Simulation summary

| Compound | Symmetry | Theory | Calculated energy gap [eV] |
|---|---|---|---|
| SrY2Se3 | P-3m1 | r²SCAN+rVV10 | 0.00 |
| RbNb2PS10 | Pc, no. 7 | DFT (r2SCAN) | 1.78 |
| Y2IrPdIn4 | Amm2, no. 38 | DFT (r2SCAN) | 0.00 |
| MgPt6Zn8 | R-3, no. 148 | DFT (r2SCAN) | 0.00 |